Calculated properties

Crystal, Symmetry, Case, Method, Result
AuBaGe3, I4mm, -, r2SCAN meta-GGA, superconducting gap 0.038 meV; London penetration depth 48 nm; coherence length 3700 nm; Sommerfeld coefficient with phonon enhancement 4.0 mJ/(K² mol of formula units); states of both spins at Fermi level 0.24 per eV per atom; plasma energy 4.9 eV
SnTiO4, Cm, conduction-band electrons, r²SCAN + spin-orbit coupling, Seebeck coefficient at 300 K (doping 1e+18 per cm³) -538 μV/K; Seebeck coefficient at 300 K (doping 1e+19 per cm³) -341 μV/K; Seebeck coefficient at 300 K (doping 1e+20 per cm³) -161 μV/K; Seebeck coefficient at 300 K (doping 1e+21 per cm³) -56 μV/K
trirutile cobalt tantalate, -, at 300 K, r²SCAN+U, lattice thermal conductivity (a) 6.4 W/(m K); lattice thermal conductivity (b) 6.4 W/(m K); lattice thermal conductivity (c) 5.8 W/(m K)
Ga8Ag3Er3, Immm, -, r2SCAN meta-GGA, mean on site force constant (Er) 86 N/m; mean on site force constant (Ag) 83 N/m; mean on site force constant (Ga) 106 N/m